MnPd12Sb3 (P4/mmm), neutral Sb vacancy (site 2 of 2), simulation box of 32 atoms by DFT (PBEsol) => D(E) averaged from about 0.4 eV below to about 0.4 eV above E_F 0.642 states/eV per atom, spin polarization around the Fermi energy 4.75 %, M_tot per cell 9.63 Bohr magnetons, largest atomic spin magnetic moment 4.049 Bohr magnetons
CoNiW (C2) by HSE12s => theoretical band gap 0.00 eV
bcc Cr, (311) surface plane, film thickness 4.7 Å by PET-OMat-S (machine-learned potential) => surface energy 3.45 J/m2 [experimental value: Cr (Im-3m): mean surface energy = 2.3 J/m² (solid at melting point)]
CaPt2ScTi (I-4m2) by AM05 => D(E) averaged from about 0.4 eV below to about 0.4 eV above E_F 0.783 states/eV per atom
BaAl2Ti2O8 (P-3), (10-11) surface, 4.1 Å film by hybrid DFT (HSE06) => average nearest-neighbour interatomic distance 1.766 Å, slab thickness d between the centres of the outermost atoms 2.507 Å, smallest interatomic separation 1.681 Å
BiMgO6Rh2 (R3), neutral O vacancy (3-fold site), simulation box of 40 atoms by GAM (remark: doubtful: the average over energy may be far from the value at the Fermi level itself, and can even change the other way) => D(E) averaged from about 0.4 eV below to about 0.4 eV above E_F 0.330 states/eV per atom
Pd3Sc2Sn2 (R3m) by HISS => D(E) averaged from about 0.2 eV below to about 0.2 eV above E_F 0.491 states/eV per atom
As4Be2GeSn (I-4), Ge-site Ga, 1/4 substitution by hybrid DFT (HSE06) => theoretical widest band gap in the vicinity of the Fermi level 1.204 eV, theoretical highest occupied to lowest unoccupied eigenvalue gap 0.000 eV